Simulation summary

| Compound | Space group | Case | Theory | Remark | Result |
|---|---|---|---|---|---|
| Al2Cr2WO12 | P-1 | - | r²SCAN | - | bulk modulus B_0 32 GPa |
| orthorhombic copper gallium telluride (CuGaTe₂) | Pna2₁ | (210) surface plane | r2SCAN+rVV10 | may be polar | surface formation energy 0.51 J/m2 |
| tetragonal CaCo₇Si₃ | P4/nmm | - | r²SCAN | the magnetic order is undecided | maximum on-site magnetic moment 1.91 Bohr magnetons; magnetic polarization J 0.74 T; absolute spin polarisation at the Fermi level 1 %; energy by which FM order is favored over the best competing order 0.0 meV per magnetic atom |
| GaVI2Br | Pnma | - | r2SCAN+rVV10 | - | electron effective mass m* 0.87 m_e |
| Co2FeAl | P4/mmm | (102) surface | r²SCAN | - | surface formation energy 2.48 J/m2 |
| tetragonal Ag₂MgSiTe₄ | I4̄ | - | r2SCAN+rVV10 | - | formation enthalpy -0.31 eV atom⁻¹ |
| orthorhombic AcNb₃O₉ | Pna2₁ | - | HSE | - | calculated E_gap 3.67 eV |
| trigonal Zr₁₀Pb₃B₁₆ | P3m1 | - | r²SCAN | - | magnetization M 0.00 Bohr magnetons per atom |
| orthorhombic ordered Ga₂Sn₀.₈₇₅Si₀.₁₂₅O₅ | Pmm2 | - | r2SCANh | - | density 5.87 g/cc |
| Mg3AsN | R-3c | - | HSE | - | calculated smallest valence-to-conduction band separation at the same k-point 2.28 eV; calculated band gap with SOC 2.22 eV |
| TiVO3 | R3c | - | HSE06 (on a learned potential's structures, which DFT didn't relax again where its forces were small, with any size correction from that potential's own relaxations, and in HSE06's lattice) | - | E_m(V_O) along the lowest-barrier path (HSE06) 1.00 eV |
| orthorhombic RuPdSi₂ | Pmma | - | GGA-PBEsol | - | magnetization M 0.00 Bohr magnetons per atom |
| cubic ZnSc₂Se₄ | Fd3̄m | - | r²SCAN | - | volume 23.8 A^3/atom |
| monoclinic Li₃Tl₃Cu₂In₂S₁₀ | C2 | - | r²SCAN | - | volume 22.7 A^3/atom |
| CoGa3 | P42/mnm | - | r²SCAN | - | Wulff shape elongation 1; flatness of the Wulff polyhedron 1.05; area-averaged γ of the equilibrium crystal shape (ECS) 1.12 J/m2; formation energy of a 5 nm nanoparticle -0.050 eV atom⁻¹; Wulff shape sphericity Ψ 0.93 |
| monoclinic Y₅Mo₂O₁₂ | C2/m | - | r²SCAN | the magnetic order is undecided | magnetization M 0.05 Bohr magnetons per atom |